{"formula": "bare (0001) face of ruthenium", "case": "reaction Hf(MeCp)2Me(OMe) → C14H19HfO* + H* (by C-H scission; Hf(MeCp)2Me(OMe) = methoxo(methyl)bis(methylcyclopentadienyl)hafnium) at a full inhibitor layer of pyridine (bound by pyridine → pyridine*; 2.5 per nm²), less one molecule per cell,, 1.57 nm² cell, gas at 10 Pa", "xc": "transition-state theory on r2SCAN+rVV10", "remark": "not checked against measurements; an unconfirmed saddle; assumes that the H is carried off; with estimated vibrations", "log10 of the net rate per site in s⁻¹, ignoring competing reactions (150 °C)": 4.1, "log10 of the net rate per site in s⁻¹, ignoring competing reactions (250 °C)": 4.1, "log10 of the net rate per site in s⁻¹, ignoring competing reactions (350 °C)": 4.0}
{"formula": "amorphous In-Ga-Zn oxide (In:Ga:Zn = 10:1:1)", "case": "In atom (neighbours O at 2.10, 2.10, 2.12, 2.18 and 2.25 Å; H at 2.44 Å; nearest metal Ga at 3.25 Å; 2.44 Å from the defect) at interstitial H (charge 0; as H on metal; nearest metals Zn at 1.8 Å, In at 2.4 Å, Ga at 2.7 Å, In at 3.0 Å and Ga at 3.1 Å)", "xc": "LAK on r2SCAN geometries", "remark": "a learned potential made the glass; this form is never the stable one in HSE06", "net s spin on the atom (in its PAW sphere) [electrons]": -0.004, "net p spin on the atom (in its PAW sphere) [electrons]": -0.005, "net d spin on the atom (in its PAW sphere) [electrons]": 0.002}
{"formula": "bare CoSi2(111), ending in a Si-Co-Si trilayer", "case": "Cl atom (bonded to Si and Co of the surface) of adsorbed atomic Cl, coverage 0.91 per nm²", "xc": "r2SCAN+rVV10", "bond length Cl-Si (to the surface) [Å]": 2.16, "bond length Cl-Co (to the surface) [Å]": 2.39, "height above the adsorbate-free surface's top heavy atom [Å]": 1.7}
{"formula": "Ruddlesden-Popper form of Ba4Sn3O10", "case": "stress-free, space group I4/mmm, the ideal Ruddlesden-Popper cell's axes a ≤ b", "xc": "LDA", "remark": "the same calculation in PBEsol on the r2SCAN+rVV10 structure missed its lab check", "optical permittivity along a": 4.56, "optical permittivity along b": 4.56, "optical permittivity along c": 4.62}
{"formula": "gaseous InO2", "case": "name: indium dioxide", "xc": "ωB97X-D3(BJ)", "shortest In-O distance (center to ligand) [Å]": 1.817, "longest In-O distance (center to ligand) [Å]": 1.960, "O-In-O angle [degrees]": 180}
{"formula": "tetragonal (P42/nmc) ZrO2 with Ba on 3.12% of the cation sites and compensating vacancies on 1.56% of the O sites", "case": "clamped to the polar phase's (111) plane at +1% biaxial strain, in its own lowest orientation, one quasi-random Zr31BaO63 cell", "xc": "r2SCAN", "remark": "not checked against measurements; the tetragonal cell is distorted, and is tetragonal only on average", "mean optical permittivity": 5.02}
{"formula": "molecular O2 trapped interstitially in an amorphous In/Ga/Zn oxide, In:Ga:Zn = 2:3:1", "case": "at a site beside a void where it rests at charge 0 as a triplet O2 molecule, with O bonded to no metal, and O bonded to no metal, Fermi level at the conduction band minimum, against O2 gas", "xc": "HISS", "remark": "a learned potential made the glass; not checked against measurements, and a related check on crystals missed; without dispersion; one site in one model", "formation energy (charge 0) [eV]": 1.18, "formation energy (charge -2) [eV]": -1.02}
{"formula": "tetragonal (P42/nmc) HfO2 with La on 18.8% of the cation sites and compensating vacancies on 4.69% of the O sites", "case": "stress-free, one quasi-random Hf26La6O61 cell", "xc": "r2SCAN+rVV10", "remark": "the tetragonal cell is distorted, and is tetragonal only on average", "mean Bader charge of La [e]": 2.15, "mean Bader charge of Hf [e]": 2.72, "mean Bader charge of O [e]": -1.37}
{"formula": "NaCl-type GaN with 8.33% Mg and 4.17% Nb substitution on the cation sublattice", "case": "stress-free, one quasi-random Ga42Mg4Nb2N48 cell", "xc": "LDA", "remark": "not checked against measurements", "lattice constant a [Å]": 4.207}
{"formula": "OH-terminated amorphous SiO2 (4.1 OH nm⁻²)", "case": "reaction O-H* + WF6 → O-WF5* + HF at a full inhibitor layer of bis(dimethylamino)dimethylsilane (bound by SiMe2(NMe2)2 + H* → SiC4H12N* + C2H7N; 2.1 per nm²), less one molecule per cell,, 1.45 nm² cell", "xc": "r2SCAN+rVV10", "remark": "one patch of a glass that a learned potential made; the reference layer relaxed to a lower form; the slab has a lower form", "reacting H-F distance at the transition state [Å]": 1.19, "reacting W-O distance at the transition state [Å]": 1.94, "reacting O-H distance at the transition state (shortest of 3) [Å]": 1.00, "reacting O-H distance at the transition state (longest of 3) [Å]": 1.64, "reacting W-F distance at the transition state [Å]": 2.16}
{"formula": "amorphous ternary oxide containing indium and gallium in a mole ratio of 1 to 5", "case": "O atom (bonded to 1 In and 2 Ga; 2.53 Å from the defect) at an O vacancy holding one H (charge +1; as H on metal; the missing O was bonded to 3 Ga; nearest metals Ga at 1.8 Å, Ga at 2.2 Å, Ga at 2.3 Å, Ga at 2.8 Å and Ga at 3.4 Å)", "xc": "r2SCAN", "remark": "not checked against measurements; a learned potential made the glass; without the cell's charged background, about 0.2 eV higher per unit of positive charge; with the core hole its sign may differ", "initial-state O 1s binding-energy shift (relative to its element's mean in the defect-free film) [eV]": -0.58, "initial-state O 1s binding-energy shift (relative to the same atom without the defect) [eV]": 0.29}
{"formula": "surface-bound CH3O on the mixed Hf/N-terminated (100) plane of HfN", "case": "1.03 nm² cell", "xc": "rev-vdW-DF2", "remark": "the program warned about an electronic state", "work function (1.0 per nm²) [eV]": 2.96, "mean Bader charge per adsorbate (1.0 per nm²) [e]": -0.68, "work function (7.8 per nm²) [eV]": 3.17, "mean Bader charge per adsorbate (7.8 per nm²) [e]": -0.60, "work function (8.8 per nm²) [eV]": 3.19, "mean Bader charge per adsorbate (8.8 per nm²) [e]": -0.59}
{"formula": "bixbyite In2O3", "sg": "Ia-3", "case": "Al on In's site, S6-symmetric In site, charge +2, no free-carrier scattering, 1e20 defects/cm³, 300 K, relaxation-time approximation", "xc": "r2SCAN + T-matrix and Boltzmann transport", "remark": "this method missed its lab check on dopants that give free carriers; the defect's scattering is probably a little low", "phonon frequency (below which 50% of the heat is carried) [THz]": 1.2, "phonon mean free path (below which 50% of the heat is carried) [nm]": 180}
{"formula": "vapor-phase ligand metathesis of MoOCl3 with SiH2I2 giving MoOCl2I and SiH2ClI", "xc": "transition-state theory with Eckart tunneling on ωB97M-V//ωB97X-D3(BJ)", "remark": "not checked against measurements", "log10 of the rate constant in cm³ molecule⁻¹ s⁻¹ (100 °C, high-pressure limit)": -20.2, "log10 of the rate constant in cm³ molecule⁻¹ s⁻¹ (200 °C, high-pressure limit)": -19.4, "log10 of the rate constant in cm³ molecule⁻¹ s⁻¹ (300 °C, high-pressure limit)": -18.8, "log10 of the rate constant in cm³ molecule⁻¹ s⁻¹ (400 °C, high-pressure limit)": -18.3}
{"formula": "NH2/NH-terminated amorphous Si3N4 (4.3 NH2/nm², 4.3 NH/nm²)", "case": "reaction Ru(dmbd)(CO)3 → RuC9H10O3(NH2)* (in which the surface's Si-N bond parts, with what it took from the surface in brackets; Ru(dmbd)(CO)3 = tricarbonyl(2,3-dimethylbutadiene)ruthenium) at a full inhibitor layer of butanal (bound by butanal → C4H8O*; 0.9 per nm²), 1.16 nm² cell, gas at 10 Pa", "xc": "transition-state theory on ωB97M-V//r2SCAN+rVV10", "remark": "not checked against measurements; its edge-sharing tetrahedra may be unusually reactive; one patch of a glass that a learned potential made; the product can fall back, so it assumes a further step that takes 1 s; the slab has a lower form; with estimated vibrations", "log10 of the net rate per site in s⁻¹, ignoring competing reactions (150 °C)": -20.3, "log10 of the net rate per site in s⁻¹, ignoring competing reactions (250 °C)": -19.6, "log10 of the net rate per site in s⁻¹, ignoring competing reactions (350 °C)": -19.0}
{"formula": "Sn(NMe2)4 adsorbed on bare RuAl(110)", "case": "coverage 1.00 per nm², reacted: split into SnC6H18N3 (on Al and Ru) and C2H6N (on Al and Ru), 1 Sn-N bond opened", "xc": "r2SCAN+rVV10", "remark": "this method missed its lab check; other products may be lower", "reactive adsorption energy from the gas (negative if exothermic) [eV]": -4.27}